DFT results

Crystal & Space group & System & Method & Remark & Result \\
\hline
hydroxylated α-cristobalite SiO2(101) (single silanols, 4.9 OH/nm²) & - & band of the C-C stretch of CH bonded to two C and Ru (mixed with the bend of CH bonded to two C and Ru; scissor of CH2 bonded to two C; the higher in wavenumber of 2 such; one mode per cell) at the reacting site after the step Ru(chd)(CO)3 → Ru(chd)(CO)2* + CO (chd = 1,3-cyclohexadiene), 1.6 nm² cell & DFT-PBEsol & such values missed their lab check in r2SCAN+rVV10; the product may have lower forms & harmonic vibrational wavenumber ν̃ 1418 cm⁻¹ \\
beta-Ga2O3 & - & complex formed by Si incorporated on the Ga sublattice and In incorporated on the Ga sublattice, charge +1, at a 6-fold site of Ga and a 4-fold site of Ga, C1 symmetry, local vibrational mode: the highest of 4, mainly a stretch of O-Si & PBEsol at r2SCAN's lattice & its lab check passed, but had no case like this & ω_harm 885 cm⁻¹ \\
amorphous InGaZnO4 slab bearing 6.9 OH per square nanometer of surface & - & band of the bend of OH bonded to Ga and In (the higher in wavenumber of 2 such; one mode per cell) at the reacting site before the step O-GaMe2* + H2O → O-GaMe(OH)* + CH4 (earlier: GaMe3 binds at O-H and loses Me as CH4), 1.2 nm² cell & rev-vdW-DF2 & such values missed their lab check in r2SCAN+rVV10; one small patch, and a learned potential made the glass & harmonic vibrational wavenumber ν̃ 1011 cm⁻¹ \\
clean Ir(111) & - & band of the antisymmetric C-H stretch of CH3 bonded to N (the highest in wavenumber of 3 such; one mode per cell) at the reacting site after the step Hf(NMe2)4 → Hf(NMe2)3* + NMe2*, 1.0 nm² cell & DFT-PBEsol & such values missed their lab check in r2SCAN+rVV10; the product may have lower forms & harmonic vibrational wavenumber ν̃ 3035 cm⁻¹ \\
H-terminated Si(001)-(2×1) & - & band of the bend of SiH bonded to two Si and Sn (the higher in wavenumber of 2 such; one mode per cell) at the reacting site after the step H* + H* → H2(g) (at neighbouring atoms of two dimers in one row (Si-H and Sn-H)), 2.4 nm² cell & DFT-PBEsol & the product may have lower forms & harmonic vibrational wavenumber ν̃ 591 cm⁻¹ \\
theta-Al2O3 & C2/m, No. 12 & complex formed by a H interstitial defect and Hf incorporated on the Al sublattice, charge -1, Cs symmetry, local vibrational mode: the 3rd highest of 3 & HSE06 at r2SCAN's lattice & - & ω_harm (100-site cell, 1 k-point) 1314 cm⁻¹ \\
2×1 reconstruction of clean Si0.25Ge0.75(001) & - & band of the Si-H stretch of SiH bonded to two Ge and Si (one mode per cell) at the reacting site after the step BH3(g) → BH2* + H* (at the two atoms of one dimer (bare Si and bare Si)), 2.5 nm² cell & r2SCAN+rVV10 & the product may have lower forms & harmonic vibrational wavenumber ν̃ 2121 cm⁻¹; anharmonic frequency (Morse estimate) 2040 cm⁻¹; harmonic vibrational frequency upon H-to-D isotopic substitution 1525 cm⁻¹ \\
clean Ru(0001) & - & band of the skeletal bend at N bonded to two C and two Ru (mixed with the rock of CH3 bonded to N; skeletal bend at N bonded to two C, Ru and Ti; the higher in wavenumber of 2 such; 2 modes per cell) at the reacting site after the step Ti(NMe2)4 → Ti(NMe2)3* + NMe2*, 1.0 nm² cell & DFT-PBEsol & such values missed their lab check in r2SCAN+rVV10; the product may have lower forms & intensity-weighted average harmonic wavenumber 505 cm⁻¹ \\
amorphous HfO2 slab bearing 6.7 OH per square nanometer of surface & - & band of the symmetric Hf-O stretch of OH bonded to two Hf (2 modes per cell) at the reacting site after the step O-H* + HfCl4 → O-HfCl3* + HCl, 1.2 nm² cell & r2SCAN+rVV10 & such values missed their lab check in r2SCAN+rVV10; one small patch, and a learned potential made the glass; the product may have lower forms; less sure, as it couples to atoms that were held & intensity-weighted average harmonic wavenumber 458 cm⁻¹; harmonic vibrational frequency upon H-to-D isotopic substitution 453 cm⁻¹ \\
a-Si3N4 with 4.3 NH2 sites/nm² and 4.3 NH sites/nm² & - & band of the antisymmetric Hf-Cl stretch of Cl bonded to Hf (mixed with the Hf-N stretch of NH2 bonded to Hf and Si; one mode per cell) at the reacting site after the step N-H* + HfCl4 → N-HfCl3* + HCl, 1.2 nm² cell & r2SCAN+rVV10 & such values missed their lab check in r2SCAN+rVV10; one small patch, and a learned potential made the glass; the product may have lower forms; less sure, as it couples to atoms that were held & harmonic vibrational wavenumber ν̃ 359 cm⁻¹; harmonic vibrational frequency upon H-to-D isotopic substitution 337 cm⁻¹ \\
A-type La2O3 & - & complex formed by a La monovacancy and N incorporated on the O sublattice, charge +1, at a 4-fold site of O, C1 symmetry, local vibrational mode: the 3rd highest of 3 & PBEsol at r2SCAN's lattice & its lab check passed, but had no case like this & ω_harm 661 cm⁻¹ \\
gallium nitride (GaN) & - & complex formed by Ca incorporated on the Ga sublattice and B incorporated on the Ga sublattice, charge -1, Cs symmetry, local vibrational mode: the 3rd highest of 8 found about its light atoms, mostly of atoms other than the defect's B & DFT-r2SCAN & the structure may be metastable in r2SCAN & ω_harm 816 cm⁻¹; harmonic LVM frequency for ¹⁰B instead of ¹¹B at the defect B site 818 cm⁻¹ \\